DFT results

| crystal | symmetry | case | functional | r2SCAN square-wire resistivity ρ (w = 8 nm, T = 300 K, any SOC correction included) [μΩ cm] |
|---|---|---|---|---|
| hexagonal C2 Mo1 Sc1 | P63/mmc, No. 194 | spin-orbit: if heavy | r2SCAN meta-GGA | 99.9 |
| BaMg3AgIn | P-6m2 | spin-orbit: if heavy | r2SCAN meta-GGA | 27.7 |
| orthorhombic B4 Mg1 Sc1 | Pmmm, No. 47 | spin-orbit: if heavy | r2SCAN meta-GGA | 21.9 |
| Pd3Zn4 | Immm | spin-orbit: if heavy | r2SCAN meta-GGA | 14.7 |
| Li5Cu2Si2 | P-3m1 | spin-orbit: if heavy | r2SCAN meta-GGA | 18.4 |
| Ti4SiC3 MAX phase | - | spin-orbit: if heavy | r2SCAN meta-GGA | 43.2 |
| cubic As1 Li1 Rh2 | Fm-3m, No. 225 | spin-orbit: if heavy | r2SCAN meta-GGA | 55.1 |
| LiMgTi2VC2O3 | R3m | spin-orbit: if heavy | r2SCAN meta-GGA | 63.6 |